Computed values

ordered MgS0.2Se0.8 in I4/mmm, no. 139 / LC-ωPBE / calculated minimum direct band gap: 7.918 eV
CsCl-type iron monosilicide, biaxial ε∥ = +1%, (110) plane / HSE12s (remark: doubtful: the average over energy may be far from the value at the Fermi level itself, and can even change the other way) / density of electronic states g(E) within roughly 0.2 eV on either side of the Fermi level: 0.051 states/eV per atom
Pb4ZnS4Te in Imm2, no. 44 / DFT (r2SCAN) / frequency of the lowest Γ-point optical mode (negative values denote imaginary frequencies): -55.16 1/cm
Mg2Y2Au2AgZn in P-4m2, no. 115, constrained to the Mg2Sc2Au2AgZn lattice / DFT (PBEsol) / density of electronic states g(E) within roughly 0.2 eV on either side of the Fermi level: 0.529 states/eV per atom
ordered Mg0.5Hg0.5S in P-4m2, no. 115, -2% uniaxial strain parallel to [100] / WC / strain energy per atom: 1.495 meV/atom / uniaxial stress (tension positive): -0.951 GPa
lithium aluminum selenide in P-4m2, no. 115 / rev-vdW-DF2 / volume: 22.7 Å3/atom
titanium tritelluride in P2_1/m, no. 11, under 2 GPa / r2SCAN-L / calculated band gap: 0.00 eV
Mg2GeSiN4 in I-4, no. 82 / r2SCAN+D3(BJ) (remark: doubtful) / directionally averaged hole effective mass (harmonic mean): 1.399 m₀